| Compound | Symmetry | Functional | Result |
|---|---|---|---|
| La<sub>4</sub>CoGe | #15 | r2SCAN meta-GGA | La–Co nearest-neighbor distance 2.62 Å; La–Ge nearest-neighbor distance 3.13 Å |
| CsLu<sub>2</sub>F<sub>8</sub> | #65 | r2SCAN meta-GGA | first-neighbor distance r(F–F) 1.93 Å; Lu–F nearest-neighbor distance 2.17 Å; Cs–F nearest-neighbor distance 3.03 Å |
| Ba5BiAt5 | C2/m | r2SCAN+rVV10 | Ba–Bi nearest-neighbor distance 3.37 Å; Ba–At nearest-neighbor distance 3.52 Å |
| Cd4Al6O12Te | I-43m | r2SCAN meta-GGA | Al–O nearest-neighbor distance 1.76 Å; Cd–O nearest-neighbor distance 2.21 Å; Cd–Te nearest-neighbor distance 2.80 Å |
| CuSe2 | C2/m | r2SCAN meta-GGA | first-neighbor distance r(Se–Se) 2.35 Å; Cu–Se nearest-neighbor distance 2.47 Å |
| ScI<sub>2</sub>Cl | #12 | r2SCAN+rVV10 | Sc–Cl nearest-neighbor distance 2.50 Å; Sc–I nearest-neighbor distance 2.87 Å |
| UPd2Sn | Pnma | r2SCAN meta-GGA | Pd–Sn nearest-neighbor distance 2.72 Å; U–Pd nearest-neighbor distance 2.84 Å |
| Cs<sub>2</sub>VF<sub>6</sub> | #71 | r2SCAN+U | V–F nearest-neighbor distance 1.84 Å; Cs–F nearest-neighbor distance 3.17 Å |
| RbPbVBr<sub>6</sub> | #5 | r2SCAN+U+rVV10 | V–Br nearest-neighbor distance 2.56 Å; Pb–Br nearest-neighbor distance 3.00 Å; Rb–Br nearest-neighbor distance 3.36 Å |
| Mg<sub>2</sub>Co<sub>2</sub>Sn | #127 | r2SCAN meta-GGA | first-neighbor distance r(Co–Co) 2.20 Å; Co–Sn nearest-neighbor distance 2.52 Å; Mg–Co nearest-neighbor distance 2.80 Å |
| CrSnVO6 | P42nm | r2SCAN+U | V–O nearest-neighbor distance 1.86 Å; Cr–O nearest-neighbor distance 1.97 Å; Sn–O nearest-neighbor distance 2.04 Å |
| Mn<sub>3</sub>Pd<sub>5</sub> | #123 | r2SCAN meta-GGA | Mn–Pd nearest-neighbor distance 2.66 Å |